Computed values

Calculations on Al2SSe2 [Imm2] with r²SCAN yield a formation energy of -1.08 eV/atom.

Calculations on Sr2NH [#164] with r2SCAN+D3(BJ) yield a formation energy of -0.79 eV/atom.

With LDA, we obtain for Sc3As2S [#164] (remark: doubtful: it includes the strain energy of another functional's geometry) a formation energy of -1.69 eV/atom.

With GGA-PBEsol, we obtain for BaInP [#156] a formation energy of -0.69 eV/atom.

With HSE, we obtain for Ge3O4 [P21/c] (remark: doubtful: it includes the strain energy of another functional's geometry) a formation energy of -1.41 eV/atom.

With MACE-MPA-0 (machine-learned potential), we obtain for Sr2LaTaO6 [#12] a formation energy of -3.26 eV/atom.

Calculations on K3MgZnBiO6 [#5] with HSE yield a formation energy of -1.51 eV/atom.

Calculations on Ti2AlC [#160] with HSE (remark: doubtful: it includes the strain energy of another functional's geometry) yield a formation energy of -0.82 eV/atom.

Calculations on Sr2TlInCl6 [#146] with vdW-DF-cx yield a formation energy of -2.12 eV/atom.

With PET-OMat-S (machine-learned potential), we obtain for Cu2Ag5 [#12] a formation energy of 0.08 eV/atom.

Calculations on Ag2CdGeTe4 [I-42m] with r²SCAN yield a formation energy of -0.21 eV/atom.

With HSE, we obtain for ordered Ba0.5Sr0.5Te [#160] (remark: doubtful: it includes the strain energy of another functional's geometry) a formation energy of -1.93 eV/atom.

Calculations on Cu3In [I4/mmm] with HSE yield a formation energy of -0.04 eV/atom.

With MACE-MPA-0 (machine-learned potential), we obtain for MoB-type WB a formation energy of -0.39 eV/atom. When it is measured, the formation enthalpy is -66.1 kJ/mol (tetragonal, 298 K).

With HSE, we obtain for Hg2Zn3S3Te2 [R3m] (remark: doubtful: it includes the strain energy of another functional's geometry) a formation energy of -0.52 eV/atom.

With r2SCAN+rVV10, we obtain for Tl3TeI [#12] a formation energy of -0.52 eV/atom.